First-principles data

formula	symmetry	system	theory	remark	result	measured
CsAu<sub>4</sub>	Fmmm, #69	(001) surface plane	r2SCAN+rVV10	-	surface energy σ 0.34 J m⁻²	-
NaPb2LaSnSe5	Cm	gap: HSE06, wavelength: 365, period: 100, width: 30, height: 150	Meep, on r2SCAN with the gap of HSE06	-	polarization extinction ratio (PER) of the wire grid at 365 nm 48.9 dB; WGP transmission T (λ = 365 nm) 60 %	-
MoSiC<sub>2</sub>	P6<sub>3</sub>mc, #186	-	r²SCAN	-	density 5.95 g/cm³; cohesive energy 6.24 eV atom⁻¹; N(E<sub>F</sub>) 0.011 per eV per atom	-
InGeSe3	R-3	carriers: electrons	HSE	-	min[E<sub>CB2</sub>(k) − E<sub>CB1</sub>(k)] for k near the CBM (HSE06, up to 5 eV) 1.12 eV; limited electron m*<sub>DOS</sub> (HSE06) 0.15 mₑ	-
monoclinic ZnAlP2N5	Cm	-	HSE	-	calculated minimum direct band gap 4.04 eV	-
CuAlTe<sub>2</sub>	Pmc2<sub>1</sub>, #26	carriers: electrons	a model fitted to full electron-phonon transport (PBEsol, on bands fitted to HSE06's, with spin-orbit coupling)	not converged	optimized power factor S²σ for electron doping (directional mean, model calibrated on full matrix elements) 25 μW/(cm K²)	-
NiAs-type NiTe	-	-	r2SCAN+rVV10	-	magnetic moment 0.00 μB per atom	-
Hg<sub>2</sub>AsF<sub>6</sub>	I4/mmm, #139	-	G0W0@r2SCAN	-	G0W0 band narrowing at the Fermi level (r2SCAN starting point) -1 %; occupied quasiparticle bandwidth from one-shot GW on r2SCAN 6.39 eV; quasiparticle renormalization factor Z at E<sub>F</sub> from G₀W₀ on top of r²SCAN 0.53	-
Ag2AuSn5P6	P-3m1	-	r²SCAN	-	density 6.48 g/cm³; energy relative to competing phases 130 meV per atom; cohesive energy 3.22 eV atom⁻¹; N(E<sub>F</sub>) 0.23 per eV per atom	-
Hg3ZnS4	Pmn21	-	r2SCAN+rVV10	-	bulk modulus K 66 GPa	-
TlNO<sub>3</sub>-III	Pnma, #62	-	r²SCAN	-	E<sub>form</sub> -0.59 eV atom⁻¹	formation enthalpy = -244 kJ/mol (298 K)
Th<sub>3</sub>Ni<sub>3</sub>Sb<sub>4</sub>	I-43d, #220	-	r²SCAN	-	magnetic moment 0.00 μB per atom	-
ordered In<sub>0.5</sub>Al<sub>0.5</sub>TeI<sub>0.5</sub>Cl<sub>0.5</sub>	P3m1, #156	-	r2SCAN+rVV10	-	bulk modulus K 19 GPa	-
CuZnAuSiTe<sub>4</sub>	I-4, #82	-	HSE06+D3	-	calculated E<sub>gap</sub> 1.36 eV	-
MgZn4Se5	P3m1	-	HSE	-	calculated minimum direct band gap 2.51 eV; bandgap calculated with spin–orbit coupling (SOC) 2.37 eV	-
LaAuO<sub>2</sub>	P2/c, #13	-	r²SCAN	-	density 8.36 g/cm³; energy relative to competing phases 101 meV per atom; cohesive energy 5.59 eV atom⁻¹	-
Y<sub>2</sub>ZrBeB<sub>5</sub>	P-6m2, #187	(11-26) surface plane	r²SCAN	-	work function φ 3.39 eV	-
Ba<sub>2</sub>Hg(BO<sub>3</sub>)<sub>2</sub>	Pnnm, #58	-	r2SCAN0	-	E<sub>form</sub> -2.50 eV atom⁻¹	-
Au3Cd2In	P-3m1	start: r²SCAN	G0W0@r2SCAN	-	τ<sub>e</sub> at 2 eV (G₀W₀) 17.4 fs; G0W0 electron inelastic scattering length at 2 eV 22.9 nm; G0W0 hole lifetime at 2 eV 16.9 fs; hole λ<sub>inel</sub> (2 eV, G₀W₀) 21.1 nm; G0W0 electron inelastic scattering length at 5 eV 4.8 nm	-
BaThAsP	R3m, #160	temperature: 300	Boltzmann equation in PET-MAD, on a structure that the potential relaxed and DFT didn't	-	average lattice thermal conductivity at room temperature from the Boltzmann transport equation with a machine-learned potential 6.05 W/(m·K); MLIP-BTE lattice thermal conductivity κ<sub>L</sub> in the best-conducting direction at room temperature 6.65 W/(m·K); lattice contribution to the thermal conductivity at room temperature, minimized over direction (Boltzmann equation, ML interatomic potential) 4.83 W/(m·K); ratio of κ<sub>L</sub> along the most conductive direction to that along the least conductive at room temperature (Boltzmann transport, ML interatomic potential) 1.38; MLIP-BTE average κ<sub>lat</sub> at room temperature with no isotope scattering 6.08 W/(m·K); average phonon linewidth-to-frequency ratio at room temperature from the Boltzmann transport equation with a machine-learned interatomic potential 0.92 %	-
ZnGe<sub>8</sub>S	Imm2, #44	-	HSE	-	calculated E<sub>gap</sub> 0.81 eV	-
Mg<sub>2</sub>AlTi<sub>9</sub>N<sub>12</sub>	P-3m1, #164	-	r²SCAN	-	density 4.96 g/cm³; energy relative to competing phases 36 meV per atom; cohesive energy 6.21 eV atom⁻¹; N(E<sub>F</sub>) 0.30 per eV per atom	-
Cs2ZrTe3	Cmcm	-	r²SCAN	-	E<sub>form</sub> -1.28 eV atom⁻¹	-
GaAsO<sub>4</sub>	Cmmm, #65	temperature: 300, grain: 20	r²SCAN	-	largest eigenvalue of κ<sub>lat</sub> (r2SCAN, phonon BTE, T = 300 K) 40.92 W/(m·K); Tr(κ<sub>L</sub>)/3 of the isotopically pure material at room temperature (BTE, r2SCAN functional) 30.41 W/(m·K); r2SCAN BTE 4ph share of heat-carrying phonon scattering at room temperature 9.0 %; Λ at κ<sub>cum</sub>/κ<sub>L</sub> = 0.5 (r2SCAN phonon BTE, 300 K) 48.3 nm; κ<sub>ph</sub>,a (300 K, r2SCAN BTE) 36.87 W/(m·K); b-axis lattice thermal conductivity at room temperature from the Boltzmann transport equation with r2SCAN 12.53 W/(m·K)	-